amorphous HfO2 with 6.7 OH per nm², reaction [C5H7O2]* + Hf(NEtMe)4 → NEtMe* + [C5H7O2]Hf(NEtMe)3* (Hf(NEtMe)4 = tetrakis(ethylmethylamido)hafnium) at a full inhibitor layer of acetylacetone (enol) (bound by Hacac + OH* → C5H7O2* + H2O; 3.3 per nm²), 1.19 nm² cell by optB88-vdW//r2SCAN+rVV10 (remark: not checked against measurements; a higher saddle may lie on the way; an unconfirmed saddle; crowded by its periodic images; one patch of a glass that a learned potential made) → surface reaction barrier starting from the adsorbed state 2.45 eV
Ti-doped tetragonal ZrO$_2$ (P42/nmc) with 12.5% of the cation sites substituted, film constrained in plane to the (001) net of the polar phase, biaxially strained by 0%, own lowest-energy orientation, alloy modeled by one Zr$_{28}$Ti$_4$O$_{64}$ SQS by HSE06 on r2SCAN+rVV10 geometries (remark: not checked against measurements; the tetragonal cell is distorted, and is tetragonal only on average) → computed VBM–CBM gap (counting any defect levels) 4.90 eV
amorphous indium gallium zinc oxide with an atomic ratio of In:Ga:Zn = 4:2:3, O atom (neighbours Ga at 1.85 Å (which has 3 O), Zn at 2.03 Å (5 O), Zn at 2.07 Å (4 O), Zn at 2.22 Å (5 O); 3.2 Å from the defect) at an O vacancy (charge +1; the missing O was bonded to 1 In, 1 Ga and 2 Zn; nearest metals Ga at 1.9 Å, Zn at 2.2 Å, Zn at 2.2 Å, In at 2.9 Å and Ga at 3.2 Å) by LAK on r2SCAN geometries (remark: not checked against measurements; a learned potential made the glass; this form is never the stable one in HSE06) → contact hyperfine parameter for O-17 -39.2 MHz, oxygen-17 principal hyperfine parameter A of smallest magnitude -23.9 MHz, principal ¹⁷O hyperfine coupling constant of intermediate magnitude -24.2 MHz, largest-magnitude principal value of the ¹⁷O hyperfine tensor -69.4 MHz
hydroxylated monoclinic ZrO2(-111), with 4.5 bridging OH per nm², (dimethylamino)trimethylsilane adsorbed, 1.33 nm² cell by transition-state theory on ωB97M-V//r2SCAN+rVV10 (remark: not checked against measurements; includes a rearrangement of the surface) → Arrhenius activation energy of molecular desorption at 250 °C 1.09 eV, log10 of the rate coefficient for molecular desorption in s⁻¹ at 150 °C 6.0, log10 of the rate coefficient for molecular desorption in s⁻¹ at 250 °C 8.5, log10 of the rate coefficient for molecular desorption in s⁻¹ at 350 °C 10.2, log10 of the rate coefficient for molecular desorption in s⁻¹ at 450 °C 11.4
the gas-phase protolysis TaBr5 + CH3OH → Ta(CH3O)Br4 + HBr by ωB97M-V//ωB97X-D3(BJ) (remark: this method missed its lab check on activation energies) → ΔH‡(298 K) relative to separated reactants on the singlet surface -12.6 kJ/mol
3C-SiC, Ni-on-Si substitution ($\mathrm{Ni_{Si}}$), total magnetic moment 1 μB for q = +1 and 2 μB for q = 0 by HISS (remark: this method missed its lab check) → (+/0) donor level above the valence band 0.56 eV, (+/0) donor level below the conduction band 2.19 eV
bare W(110) surface relative to amorphous SiO$_2$ with 4.1 OH nm⁻², initial uptake of bis(cyclopentadienyl)dimethylhafnium after the inhibitor acetylacetone (enol) (100 Pa; a layer with a one-molecule gap in each cell wherever it stays), precursor gas at 10 Pa by transition-state theory on rev-vdW-DF2//r2SCAN+rVV10 (no better than guessing on published processes) (remark: this method missed its lab check on sticking probabilities; first steps on ideal surfaces, not a film's selectivity; one patch of a glass that a learned potential made; the limits are for a further step that takes 1 s or no time; the slab has a lower form; this approach missed its lab check on selectivity; uptake on W(110) is rough) → lower estimate of log10 of the relative uptake rate, W(110) vs. SiO$_2$, at T = 250 °C -12.7, lower estimate of log10 of the relative uptake rate, W(110) vs. SiO$_2$, at T = 350 °C -13.6, upper end of the range of log10(rate on W(110) / rate on SiO$_2$) for uptake at 250 °C 0.1, upper end of the range of log10(rate on W(110) / rate on SiO$_2$) for uptake at 350 °C -0.5
amorphous SiO$_2$ surface with Si-CH$_3$ species at an areal density of 4.1 nm⁻², C atom (in C4H8O; bonded to 2 H and 2 C; one of 2 alike) of reacted butanal (turned into C5H11O (with CH3 from the slab, on Si)), adsorbed at a surface density of 0.69 × 10¹⁴ per cm² by PBEsol ΔSCF on r2SCAN+rVV10 geometries (remark: its lab check passed, but had no case like this; one small patch, and a learned potential made the glass; other products may be lower) → BE(C 1s) relative to E$_{vac}$ of the surface prior to adsorption (single-line experimental calibration) 289.42 eV
monolayer WS$_2$ on monolayer MoS$_2$ at 0° twist with AbA BcB stacking, stacking sequence read from the bottom up, capital letters denote anions, lattice-matched by strain by LDA (remark: not checked against measurements) → valence band edge E$_v$ relative to the vacuum above the top surface -5.565 eV, energy of the conduction band bottom with the top-side vacuum level set to zero -4.367 eV
α-Al$_2$O$_3$ (R$\bar{3}$c, no. 167), H at an interstitial site ($\mathrm{H_{i}}$), charge -1, S6 symmetry, local vibrational mode: the highest of 2, an asymmetric Al-H-Al stretch by r2SCAN (remark: rough, as the stretch pulls hard on its neighbours) → H→D isotope shift of the defect's harmonic vibrational frequency -626.4 cm⁻¹, ν(H)/ν(D) (harmonic, H → D at the defect) 1.399
HfAl (Cmcm), jump of one host Al atom into a neighboring Al vacancy, 3.25 Å jump with fractional vector 1, 0, 0 by r2SCAN (remark: not checked against measurements) → activation barrier for the jump 1.69 eV
surface reaction CH$_3$C(CH$_2$)CH$_3$_ads → CH$_3$C(CH$_2$)CH$_2$_ads + H_ads on single-crystal Mo(321) by RPBE//rev-vdW-DF2 (remark: not checked against measurements) → energy of reaction with all species adsorbed separately -0.76 eV
an isolated pair of neutral Ge and Br atoms, lowest electronic state found, head-on collision, by centre-of-mass energy by scalar-relativistic Hartree-Fock (remark: not checked against measurements) → classical turning point at 1000 eV 0.603 Å, classical turning point at 3000 eV 0.4193 Å
gas-phase dissociative ionization e⁻ + Mo(NtBu)(OH)2 → Mo(OH)2⁺ + NtBu + 2 e⁻ by B2GP-PLYP-D3(BJ)//ωB97X-D3(BJ) (remark: not checked against measurements; a ground state's spin is unsure) → thermochemical onset at 0 K 12.21 eV
gas-phase ion-pair formation e⁻ + Mo(NtBu)2(NMe2) → Mo(NtBu)2⁺ + NMe2⁻ + e⁻ by r2SCAN-D4//ωB97X-D3(BJ) (remark: not checked against measurements) → thermochemical onset at 0 K 9.23 eV
rutile TiO2, (110) film at -3% biaxial strain, space group Imma by PBEsol (remark: not checked against measurements; functionals give different space groups) → computed VBM–CBM gap 1.99 eV